[r²SCAN] NbZrInAl in P4mm (remark: doubtful): mean magnitude of the group velocity on the Fermi surface = 4.292 10⁵ m/s
[GGA-PBEsol] FeCoMnNi in #10, at the lattice parameters of FeCoPtNi: mean magnitude of the group velocity on the Fermi surface = 2.266 10⁵ m/s, spin polarization near the Fermi level = -38.06 %, maximum local spin moment = 3.025 Bohr magnetons
[BEEF-vdW] CaZn in #63, applied [100]–[010] shear of +2.4% (remark: doubtful): mean magnitude of the group velocity on the Fermi surface = 4.447 10⁵ m/s
[HSE06+D3(BJ)] arsenic monosulfide (AsS) in #186: mean magnitude of the group velocity on the Fermi surface = 4.535 10⁵ m/s